Q: What does r2SCAN+rVV10 give for C3H8Cl5N2NaO2Os (space group P-1, #2)?
A: The mh* at 2° from [1−1−1] is 19 mₑ.

Task: estimate the r2SCAN+rVV10 result for KScGe2Cl8 (space group P-1, #2).
Answer: mh* at 16° from [110] 1.1 mₑ, mh* at 20° from [011] 4.1 mₑ and effective mass of holes at 28° to the a-axis 8.1 mₑ

Q: What does DFT-r2SCAN give for Th3PN3 (space group R-3, #148)?
A: The effective hole mass parallel to the ab plane is 2.7 mₑ and the hole effective mass along the c axis is 0.64 mₑ.

Task: estimate the r2SCAN+U result for Ba3Fe2TiO8 (space group Ama2).
Answer: hole effective mass along [010] 2.6 mₑ and hole effective mass along the c axis 5.2 mₑ

Task: estimate the DFT-r2SCAN result for RbPa(BO3)2 (space group C2/c, #15).
Answer: effective mass of holes at 6° to the a-axis 2.4 mₑ, hole effective mass along [010] 3.8 mₑ and hole effective mass at 6° from the c* axis 20 mₑ

Q: What does r2SCAN+rVV10 give for LiBa2GaS4 (space group P2_1/m, #11)?
A: The hole effective mass along [010] is 0.32 mₑ, the hole effective mass mh* at 3° from the (100) normal is 2.7 mₑ and the m* of holes at 3° from the c-axis is 6.2 mₑ.

Task: estimate the r2SCAN+U+rVV10 result for monoclinic CoC2O4·2H2O.
Answer: hole effective mass at 17° from the c* axis 7.8 mₑ and hole effective mass along [010] 11 mₑ

Task: estimate the DFT-r2SCAN result for moganite (silicon(IV) oxide) (space group C2/c, #15).
Answer: hole effective mass at 25° from the c* axis 3.3 mₑ, effective mass of holes at 25° to the a-axis 8.2 mₑ and hole effective mass along [010] 8.9 mₑ

Task: estimate the DFT-r2SCAN result for Sr4PbCeO8 (space group P2/m, #10).
Answer: mh* at 2° from [10−1] 3.6 mₑ, mh* at 26° from [101] 9.8 mₑ and hole effective mass along [010] 11 mₑ

Task: estimate the r2SCAN+rVV10 result for KGdSe2 (space group R-3m, #166).
Answer: effective hole mass parallel to the ab plane 0.58 mₑ and hole effective mass along the c axis 3.1 mₑ

Task: estimate the r2SCAN+rVV10 result for LiPF (space group P-3m1, #164).
Answer: effective hole mass parallel to the ab plane 2.0 mₑ and hole effective mass along the c axis 25 mₑ

Q: What does r2SCAN+U give for ZnNiCoO(PO4)2 (space group Pnma, #62)?
A: The hole effective mass along [010] is 2.0 mₑ, the effective mass of holes in the a direction is 9.2 mₑ and the hole effective mass along the c axis is 12 mₑ.